DFT results

clean wurtzite ZnO(101̄0), surface Zn atom (bonded to H and 3 O; 0.3 Å above the adsorbate-free surface's top heavy atom) beside reacted GeH4 (split into GeH3 (on O) and H (on Zn)), surface coverage 0.75 nm⁻² by r²SCAN on r²SCAN+rVV10 geometries (remark: other products may be lower) -> Q_Bader of Zn (ground state) 1.03 e, Bader charge on Zn in the core-hole state, including the charge of the hole 1.63 e